DyRu2BP (Cmcm) was studied in DFT (PBEsol), where its distance from Ru to its farthest first-shell neighbor equals 1.921 Å.
Within r2SCAN meta-GGA, Ru7Pt (Fmm2) (+2% uniaxial strain along [010]) is found to have a distance from Ru to its farthest first-shell neighbor of 2.723 Å and a mean transverse normal strain of -0.429 %.
Ta2Ru (C2/m) (uniaxially strained by +2.4% along [100]) was studied in r2SCAN meta-GGA, where its distance from Ru to its farthest first-shell neighbor equals 3.372 Å and its mean transverse normal strain equals -0.738 %.